AlN in P63mc, Li_i at the mixed-type threading dislocation (b = a+c), 1/3⟨11-23⟩ dislocation on (1-100), line parallel to [0001], energetically preferred core among those found, defect–defect distance along the line 10.0 Å
functional: DFT-r2SCAN
d_min(Li–X) in bulk, X = any neighboring atom, charge state +1: 1.92 Å
Löwdin atomic charge on Li in the bulk (q = +1): 0.85 e

C in Fd-3m, interstitial Li at the 90° Shockley partial, Burgers vector 1/6⟨112⟩, line along ⟨110⟩, glide plane (111), core structure: glide set, with the double-period reconstruction, one defect per 10.1 Å of line
functional: DFT-r2SCAN
d_NN(Li) at the dislocation core, q = +1: 1.78 Å
net atomic charge of Li at the dislocation core from Löwdin population analysis, charge state +1: 0.82 e
distance of the lowest-energy site from the dislocation core centre, charge state +1: 1.1 Å
excess Voronoi volume, in the undecorated dislocation core, of the lowest-energy site for defect charge +1: 5.6 %

GaAs in F-43m, interstitial Li at the perfect screw dislocation, Burgers vector 1/2⟨110⟩, line along ⟨110⟩, core structure: glide set, reconstructed with a double period, one defect per 16.0 Å of line
functional: DFT-r2SCAN
d_NN(Li) at the dislocation core, q = 0: 2.65 Å
net atomic charge of Li at the dislocation core from Löwdin population analysis, charge state 0: 0.75 e
Hirshfeld magnetic moment of Li at the dislocation core in charge state 0: 0.01 Bohr magnetons
distance of the lowest-energy site from the dislocation core centre, charge state 0: 1.4 Å
excess Voronoi volume, in the undecorated dislocation core, of the lowest-energy site for defect charge 0: 5.4 %